Simulation summary

r2SCAN+rVV10 gives a single Cl atom on a pristine freestanding 1H-WSe2 monolayer (remark: bonds of the sheet break open; new bonds form within the sheet; the atom probably desorbs more easily than it passes) a ZPE correction to the sheet-crossing activation energy from the adsorbed state of 0.02 eV. r2SCAN+rVV10 gives one Br atom on free-standing graphene with one O_4V_2 centre (a divacancy whose 4 rim atoms are O) (remark: bonds of the sheet break open; the atom probably desorbs more easily than it passes) a ZPE correction to the sheet-crossing activation energy from the adsorbed state of 0.02 eV. r2SCAN+rVV10 gives one H atom on free-standing monolayer h-BN with a four-atom hole (one N and its three neighbours) whose 6 rim atoms each carry one H (remark: changing places with one of the sheet's atoms may be far easier) a ZPE correction to the sheet-crossing activation energy from the adsorbed state of 0.04 eV.